MgSnAs2 (P-4m2) was studied in r2SCAN+rVV10, where its atomic volume equals 27.2 Å^3/atom.

Within r2SCAN, intrinsic part, bands filled at 300 K, orthorhombic Ir2 Li2 Ni1 Zn1 (Amm2) is found to have a r2SCAN SHC of 552 ħ/e S/cm and a r²SCAN intrinsic SHC for a spin current polarized along its flow direction of 415 ħ/e S/cm.

GeSi7C8 (Pmm2) was studied in r2SCAN meta-GGA, where its ΔHf equals -0.21 eV per atom.

tetragonal Ga2 Te5 (P4/nnc) (temperature: 600, bands: hse06, carriers: holes, doping: 19) was studied in r2SCAN's bands fitted to HSE06's (with spin-orbit coupling), where its HSE06+SOC band gap of the bands used equals 0.94 eV.

cubic Cu3 Ta1 Te4 (P-43m) (temperature: 300) was studied in Boltzmann equation in r2SCAN+rVV10, where its average lattice thermal conductivity at 300 K from the Boltzmann transport equation with r2SCAN equals 5.06 W/m-K, its minimum over directions of the lattice thermal conductivity κl at 300 K from r2SCAN Boltzmann transport equals 5.06 W/m-K, its ratio of maximum to minimum directional lattice thermal conductivity at 300 K from the Boltzmann transport equation with the r2SCAN functional equals 1.00, its r2SCAN Boltzmann-equation mean phonon linewidth relative to frequency at 300 K equals 1.00 % and its coherence fraction κC/(κP + κC) at 300 K from r2SCAN BTE calculations equals 1.00 %.

Within r2SCAN, from the Fermi surface, rhombohedral As2 Pb2 Sn1 (R-3m) is found to have a ⟨ωp⟩ (r2SCAN) of 3.86 eV.

Within TASK, cubic As6 H2 Si5 (I-43m) is found to have a calculated VBM–CBM gap of 2.48 eV.

Within HSE06 hybrid DFT, B3 BeSe (temperature: 300) is found to have a lattice thermal conductivity along the most conductive direction at 300 K from the Boltzmann transport equation with HSE06 of 109.42 W/m-K, an average isotopically pure lattice thermal conductivity at 300 K (BTE, HSE06) of 279.07 W/m-K, a four-phonon scattering fraction for heat-carrying phonons at 300 K (BTE, HSE06) of 7.9 %, a phonon mean free path at which the normalized cumulative κL reaches 0.5 (BTE with HSE06, T = 300 K) of 138.6 nm, a κL along a at 300 K (HSE06, BTE) of 109.42 W/m-K and a b-axis lattice thermal conductivity at 300 K (HSE06, phonon BTE) of 109.42 W/m-K.